{"formula": "orthorhombic intermetallic Pt2Cu", "sg": "Cmcm, no. 63", "case": "(010) facet, 11.5 Å film", "xc": "TM", "density of states within about 0.2 eV of the Fermi level [states/eV per atom]": 1.421}
{"formula": "YRuSi", "sg": "P4/nmm", "xc": "r²SCAN", "density of states within about 0.2 eV of the Fermi level [states/eV per atom]": 0.590}
{"formula": "monoclinic intermetallic Ca8Mg2Rh", "sg": "C2/m, no. 12", "case": "(001) facet, 20.1 Å film", "xc": "r²SCAN", "density of states within about 0.2 eV of the Fermi level [states/eV per atom]": 0.901}
{"formula": "tetragonal intermetallic PtAu4", "sg": "I4/m, no. 87", "case": "(101) facet, 10.3 Å film", "xc": "r²SCAN+SOC", "density of states within about 0.2 eV of the Fermi level [states/eV per atom]": 0.345}
{"formula": "Ta2CSb2", "sg": "R-3m", "xc": "rVV10", "density of states within about 0.2 eV of the Fermi level [states/eV per atom]": 0.461, "elastic constant C11 [GPa]": 192.1, "elastic constant C12 [GPa]": 54.79, "elastic constant C13 [GPa]": 23.01, "elastic constant C33 [GPa]": 66.40, "elastic constant C44 [GPa]": -1.05}
{"formula": "hexagonal intermetallic RhZn2Ga", "sg": "P63/mmc, no. 194", "case": "(11-20) facet, 10.4 Å film", "xc": "r²SCAN", "density of states within about 0.2 eV of the Fermi level [states/eV per atom]": 0.397}
{"formula": "tetragonal intermetallic BaMgGa3", "sg": "I-4m2, no. 119", "case": "(100) facet, 6.8 Å film", "xc": "r²SCAN", "density of states within about 0.2 eV of the Fermi level [states/eV per atom]": 0.679}
{"formula": "intermetallic PdCu3", "case": "(100) thin film, about 7 Å thick, with Zn for the outermost Cu", "xc": "SG4", "density of states within about 0.2 eV of the Fermi level [states/eV per atom]": 0.463}
{"formula": "tetragonal hafnium ruthenium platinum silicide (HfRuPtSi2)", "sg": "I-4m2, no. 119", "xc": "HISS+SOC", "density of states within about 0.2 eV of the Fermi level [states/eV per atom]": 0.267}
{"formula": "orthorhombic yttrium palladium germanide (Y2PdGe)", "sg": "Amm2, no. 38", "case": "(010) facet, 7.7 Å film", "xc": "HSE12", "density of states within about 0.2 eV of the Fermi level [states/eV per atom]": 0.347}
{"formula": "monoclinic intermetallic TaW2Mo4", "sg": "Cm, no. 8", "case": "(010) facet, 4.7 Å film", "xc": "HSE06", "density of states within about 0.2 eV of the Fermi level [states/eV per atom]": 0.692}
{"formula": "Ta2Co6B", "sg": "Fm-3m", "case": "(111) surface, 4.2 Å film", "xc": "PBEsol", "density of states within about 0.2 eV of the Fermi level [states/eV per atom]": 0.927, "spin polarisation near the Fermi level [%]": -54.50, "largest spin moment on one atom [μB]": 0.615}